Calculated properties

NaSrRuTcO6 (R3) by r2SCAN → shear modulus 74 GPa, Young's modulus 195 GPa